GaIn2Sc2N5 in R3m, No. 160, biaxial ε∥ = +0.75%, (0001) plane; PET-OMat-S+D3(BJ) (machine-learned potential); strain energy Es: 1.721 meV atom⁻¹; average in-plane stress (σxx + σyy)/2 (tensile > 0): 3.134 GPa
ordered W0.25Mo0.75Se2 in Pmm2, No. 25, [100] axis strained uniaxially by +0.75%; GFN1-xTB (tight binding) (remark: doubtful: it relaxed to a cell whose proportions differ from the given one's by over 8%); strain energy Es: 0.438 meV atom⁻¹; uniaxial normal stress (compression negative): 0.951 GPa
hcp Au in P63/mmc, +0.8% biaxial strain in the (11-20) plane; EAM (force field); strain energy Es: 1.187 meV atom⁻¹; average in-plane stress (σxx + σyy)/2 (tensile > 0): 1.443 GPa
Cd3SeTe2 in P3m1, No. 156, [0001] axis strained uniaxially by -3.6%; LDA; strain energy Es: 7.212 meV atom⁻¹; uniaxial normal stress (compression negative): -1.931 GPa
Hg2STe in P3m1, +1% biaxial strain in the (0001) plane; PET-OMat-S (machine-learned potential); strain energy Es: 1.293 meV atom⁻¹; average in-plane stress (σxx + σyy)/2 (tensile > 0): 0.648 GPa
CuPt-ordered InP0.5As0.5, +2% biaxial (0001) strain at constant perpendicular cell length; PET-OMat-S (machine-learned potential); strain energy Es: 8.794 meV atom⁻¹; average in-plane stress (σxx + σyy)/2 (tensile > 0): 2.365 GPa
Ga3AlP2As2 in Pm, +1.6% biaxial strain in the (001) plane, other dimensions held; PET-OMAD-S+D3(BJ) (machine-learned potential); strain energy Es: 5.993 meV atom⁻¹; average in-plane stress (σxx + σyy)/2 (tensile > 0): 2.785 GPa
ordered Sn0.5Ge0.5O2 in P2_1/c, No. 14, +1.5% biaxial (100) strain at constant perpendicular cell length; PET-OMat-S (machine-learned potential); strain energy Es: 5.817 meV atom⁻¹; average in-plane stress (σxx + σyy)/2 (tensile > 0): 5.347 GPa
Ni2Co2SiGe3 in Pm, No. 6, biaxial ε∥ = +1.6%, (001) plane; SevenNet-l3i5 (machine-learned potential); strain energy Es: 3.315 meV atom⁻¹; average in-plane stress (σxx + σyy)/2 (tensile > 0): 2.481 GPa
Pb2GeSe3 in P-3m1, No. 164, biaxial ε∥ = -0.5%, (10-10) plane; MACE-MPA-0 (machine-learned potential); strain energy Es: 0.306 meV atom⁻¹; average in-plane stress (σxx + σyy)/2 (tensile > 0): -0.357 GPa
ZrCo6SiGe5 in P6mm, No. 183, +3% biaxial (0001) strain at constant perpendicular cell length; PBEsol; strain energy Es: 27.56 meV atom⁻¹; average in-plane stress (σxx + σyy)/2 (tensile > 0): 10.97 GPa
Hf2SnBaO6 in Pmm2, No. 25, biaxial ε∥ = +0.8%, (001) plane; MACE-MPA-0 (machine-learned potential); strain energy Es: 1.626 meV atom⁻¹; average in-plane stress (σxx + σyy)/2 (tensile > 0): 2.179 GPa
AlGa2InO6 in R3, No. 146, -1.5% biaxial (0001) strain at constant perpendicular cell length; MACE-MPA-0+D3(BJ) (machine-learned potential); strain energy Es: 7.654 meV atom⁻¹; average in-plane stress (σxx + σyy)/2 (tensile > 0): -8.350 GPa
cubic cesium silver indium chloride, biaxial ε∥ = +1.5%, (001) plane; PBEsol; strain energy Es: 1.762 meV atom⁻¹; average in-plane stress (σxx + σyy)/2 (tensile > 0): 0.627 GPa
SnGaScMgN4 in Pm, No. 6, biaxial ε∥ = +1.2%, (100) plane; PBEsol; strain energy Es: 2.817 meV atom⁻¹; average in-plane stress (σxx + σyy)/2 (tensile > 0): 2.765 GPa
cubic sodium selenoantimonate, biaxial ε∥ = +1%, (001) plane; MACE-MPA-0 (machine-learned potential); strain energy Es: 0.624 meV atom⁻¹; average in-plane stress (σxx + σyy)/2 (tensile > 0): 0.362 GPa
WNb2Ta2C5 in R-3m, No. 166, biaxial ε∥ = +2%, (0001) plane; PET-MAD-S 1.6 (machine-learned potential); strain energy Es: 10.02 meV atom⁻¹; average in-plane stress (σxx + σyy)/2 (tensile > 0): 7.295 GPa
ordered Mg0.5Cd0.5Se in R3m, No. 160, biaxial ε∥ = -0.5%, (10-10) plane; PBEsol; strain energy Es: 0.284 meV atom⁻¹; average in-plane stress (σxx + σyy)/2 (tensile > 0): -0.335 GPa
ReSr3H7 in P6_3/mmc, No. 194, [0001] axis strained uniaxially by -3%; MACE-MPA-0 (machine-learned potential); strain energy Es: 3.426 meV atom⁻¹; uniaxial normal stress (compression negative): -2.399 GPa
2H-copper gallium oxide, biaxial ε∥ = -1.5%, (0001) plane; PET-MAD-S 1.6 (machine-learned potential); strain energy Es: 4.813 meV atom⁻¹; average in-plane stress (σxx + σyy)/2 (tensile > 0): -4.855 GPa
Se in P3121, +4.5% biaxial strain in the (0001) plane; PET-OMAD-S+D3(BJ) (machine-learned potential); strain energy Es: 10.33 meV atom⁻¹; average in-plane stress (σxx + σyy)/2 (tensile > 0): 1.519 GPa
Sn3TiS8 in R-3m, No. 166, [1-100] axis strained by +2%, remaining dimensions unchanged; PBEsol; strain energy Es: 1.827 meV atom⁻¹; uniaxial normal stress (compression negative): 1.422 GPa
SiSn in Fm-3m, -0.75% biaxial strain in the (001) plane; GFN1-xTB (tight binding); strain energy Es: 2.043 meV atom⁻¹; average in-plane stress (σxx + σyy)/2 (tensile > 0): -2.326 GPa
Au2PbP2 in Cmcm, +0.75% biaxial strain in the (001) plane; PET-OMAD-S (machine-learned potential); strain energy Es: 1.112 meV atom⁻¹; average in-plane stress (σxx + σyy)/2 (tensile > 0): 1.138 GPa